{"formula": "TiSi2-type Ge2Ti", "case": "(010) facet, film thickness 10.7 Å", "xc": "r2SCAN+rVV10", "work function [eV]": 4.74}
{"formula": "GaRh3", "sg": "Pm-3m, No. 221", "case": "(111) facet, film thickness 6.6 Å", "xc": "PBEsol", "work function [eV]": 4.99}